Computed values

Compound  System  Functional  Remark  ¹⁷O C_Q [MHz]
InGaZnO<sub>4</sub> in a low-density amorphous state at 5.53 g/cm³  O atom (bonded to 1 In and 2 Ga at 1.80 to 2.17 Å), quenched sample no. 7, free of defects  r2SCAN with semicore states  such values missed their lab check; a learned potential made the glass  4.82